{"compound": "Mg3Y3PtPd2(10-10)", "space_group": "P-62m", "system": "thickness t = 19.0 Å", "method": "r2SCAN", "density of states within about 0.2 eV of the Fermi energy [states/eV per atom]": 0.743}
{"compound": "ε-Fe3Ge(10-11)", "system": "thickness t = 6.0 Å", "method": "WC", "density of states within about 0.2 eV of the Fermi energy [states/eV per atom]": 1.050, "spin polarization near the Fermi level [%]": -19.23, "largest local spin magnetic moment μ_spin [μB]": 2.321}
{"compound": "LaTaGe(100)", "space_group": "P4/nmm", "system": "thickness t = 8.1 Å", "method": "r2SCAN", "density of states within about 0.2 eV of the Fermi energy [states/eV per atom]": 0.719}
{"compound": "Ti5Ru3", "system": "(110) film, about 9 Å thick, with Ni for the outermost Ru", "method": "PBEsol", "density of states within about 0.2 eV of the Fermi energy [states/eV per atom]": 0.970}
{"compound": "half-Heusler YbPdBi(110)", "system": "thickness t = 9.4 Å", "method": "PBEsol", "density of states within about 0.2 eV of the Fermi energy [states/eV per atom]": 5.381}
{"compound": "La4AgIn", "space_group": "P4/mmm", "system": "(110) surface, 5.5 Å film", "method": "r2SCAN", "density of states within about 0.2 eV of the Fermi energy [states/eV per atom]": 1.033}
{"compound": "Ca2LaAu2", "system": "(101) film, about 8 Å thick (on the ordered crystal's own axes)", "method": "rMS-RPBEl", "density of states within about 0.2 eV of the Fermi energy [states/eV per atom]": 0.844}
{"compound": "MoNi5", "space_group": "P-62m", "method": "HSE06", "density of states within about 0.2 eV of the Fermi energy [states/eV per atom]": 0.643}
{"compound": "Au4Ag3Al", "space_group": "P4/mmm", "system": "(110) surface, 10.5 Å film", "method": "optB88-vdW", "remark": "doubtful", "density of states within about 0.2 eV of the Fermi energy [states/eV per atom]": 0.310}
{"compound": "Pd6Sb2P(10-10)", "space_group": "P-62m", "system": "thickness t = 18.0 Å", "method": "SCAN+rVV10", "density of states within about 0.2 eV of the Fermi energy [states/eV per atom]": 0.443}
{"compound": "NaCl-type CeO(001)", "system": "thickness t = 12.3 Å", "method": "r2SCAN", "density of states within about 0.2 eV of the Fermi energy [states/eV per atom]": 1.562}
{"compound": "SrRhSn(100)", "space_group": "P4/nmm", "system": "thickness t = 6.7 Å", "method": "HSEsol", "density of states within about 0.2 eV of the Fermi energy [states/eV per atom]": 0.447}
{"compound": "MnGaAl2", "space_group": "I4/mmm", "system": "(100) surface, 5.6 Å film", "method": "r2SCAN", "density of states within about 0.2 eV of the Fermi energy [states/eV per atom]": 0.507, "largest local spin magnetic moment μ_spin [μB]": 3.826}
{"compound": "Ta3S4(0001)", "space_group": "P63/m", "system": "thickness t = 5.0 Å", "method": "N12", "density of states within about 0.2 eV of the Fermi energy [states/eV per atom]": 0.452}
{"compound": "CoCrP2", "space_group": "P21/m", "method": "HSE06", "density of states within about 0.2 eV of the Fermi energy [states/eV per atom]": 0.356}
{"compound": "Pt2ZnGa2", "system": "(100) film, about 14 Å thick (on the ordered crystal's own axes), with Al for the outermost Ga", "method": "HSE06", "density of states within about 0.2 eV of the Fermi energy [states/eV per atom]": 0.243}
{"compound": "Y3Au2Zn", "system": "(110) film, thickness ~13 Å, Ag replacing the outermost Au atoms", "method": "r2SCAN", "density of states within about 0.2 eV of the Fermi energy [states/eV per atom]": 0.703}
{"compound": "TiMo3", "system": "(010) film, about 9 Å thick ({110} on the underlying cubic axes)", "method": "r2SCAN", "density of states within about 0.2 eV of the Fermi energy [states/eV per atom]": 0.928}
{"compound": "ZrNbN", "space_group": "P4/nmm", "method": "TM", "density of states within about 0.2 eV of the Fermi energy [states/eV per atom]": 0.483}
{"compound": "eta-Mn3N2(110)", "system": "thickness t = 4.0 Å", "method": "PBEsol", "remark": "not the ground state", "density of states within about 0.2 eV of the Fermi energy [states/eV per atom]": 0.722, "spin polarization near the Fermi level [%]": -14.68, "largest local spin magnetic moment μ_spin [μB]": 2.235}
{"compound": "BaAu2Sn(10-10)", "space_group": "R-3m", "system": "thickness t = 8.2 Å", "method": "r2SCAN", "density of states within about 0.2 eV of the Fermi energy [states/eV per atom]": 0.334}
{"compound": "SrRh2As2(001)", "space_group": "P21/c", "system": "thickness t = 16.7 Å", "method": "r2SCAN+SOC", "density of states within about 0.2 eV of the Fermi energy [states/eV per atom]": 0.362}
{"compound": "Ag4SnSe5", "system": "(001) film, thickness ~8 Å, Ti replacing the outermost Sn atoms", "method": "SOGGA", "density of states within about 0.2 eV of the Fermi energy [states/eV per atom]": 0.419}
{"compound": "MgSc2Pd4Sn(11-20)", "space_group": "R-3m", "system": "thickness t = 4.6 Å", "method": "PBEsol", "remark": "doubtful", "density of states within about 0.2 eV of the Fermi energy [states/eV per atom]": 0.567}